crystal; space group; system; method; remark; result; measured
orthorhombic CoAuSi2(100) slab; Pmn21; 7.0 Å thick layer; r2SCAN meta-GGA; -; work function 4.86 eV; -
monoclinic ordered Ge0.8Si0.2; C2/m; -; DFT (PBE); -; "a 6.988 Å; unit cell dimension b 4.035 Å; c-axis lattice parameter 16.61 Å"; -
LiCuGa2S4; I-42m; neutral Ga vacancy, 32-atom cell, from the pure elements; DFT-LDA; doubtful: it includes the strain energy of another functional's geometry; energy of formation 4.64 eV; -
GeC; R-3m; (11-20) surface, 9.8 Å film; PW91; -; computed E_g 0.00 eV; -
hexagonal diamond Si; P63/mmc; (10-10) surface, 16.7 Å film, hydrogen-capped; DFT-LDA; -; computed E_g 0.62 eV; bulk Si (4H, P63/mmc): optical gap 1.2 eV (single crystal)
monoclinic Sn2Si3CGe4(010) slab; Cm; 3.9 Å thick layer; HSEsol; -; computed E_g 1.02 eV; -
ScHO2; Cmc21; -; rev-vdW-DF2; -; "a 3.254 Å; unit cell dimension b 12.88 Å; c-axis lattice parameter 4.039 Å; D_calc 3.059 g cm⁻³; mean nearest-neighbour (NN) spacing 1.544 Å; average layer spacing d_avg 6.442 Å"; ScHO2 (orthorhombic, Cmcm): density 3020 kg/m³
monoclinic ordered Sn0.25Ge0.5Si0.25O2; C2/m; Cl-for-O substitution (ClO) (next to 2 Ge and 1 Si), dopant: Cl, 12.5%; PBE0; doubtful; "cell spin magnetic moment 0.036 μB; maximum site-projected spin moment 0.016 μB"; -
cubic Li2AgIn(110) slab; F-43m; 6.9 Å thick layer; DFT (PBEsol); -; "mean nearest-neighbour (NN) spacing 2.708 Å; slab thickness d between the centres of the outermost atoms 4.987 Å; shortest nearest-neighbor distance 2.636 Å"; -
trigonal SnO2(0001) slab; P3221; 6.4 Å thick layer; DFT (PBE); -; electron affinity 6.56 eV; SnO2 (P42/mnm): electron affinity 4.3 eV
tetragonal LiPd5PtCd; P4/mmm; -; DFT (PBEsol); -; "electronic density of states near the Fermi level (within about 0.4 eV) 0.802 states/eV per atom; ΔH_mix relative to LiPt6Cd (P4/mmm) and LiPd6Cd (P4/mmm) -21.85 meV/atom"; -
L12 MnPt3; Pm-3m; (111) surface, 11.2 Å film; r²SCAN+rVV10; -; "spin polarization ratio near the Fermi energy 17.51 %; maximum site-projected spin moment 4.195 μB"; -
trigonal MgSiN2(11-20) slab; P3m1; 10.8 Å thick layer; r2SCAN meta-GGA; -; surface formation energy 0.93 J m-2; -
Th2S3-type Ti2O3(001) slab; Pnma; 4.1 Å thick layer; DFT (PBE); -; "mean nearest-neighbour (NN) spacing 1.895 Å; slab thickness d between the centres of the outermost atoms 3.120 Å; shortest nearest-neighbor distance 1.792 Å"; -
rhombohedral ordered GaTe0.5S0.5; R3m; atomically thin sheet, 4-layer; r²SCAN+D3(BJ); doubtful; valence band maximum below the vacuum level 5.70 eV; -
rhombohedral ordered Mg0.2Cd0.8Se0.6Te0.4(11-20) slab; R3m; 6.6 Å thick layer; LAK; -; valence band maximum below the vacuum level 5.74 eV; -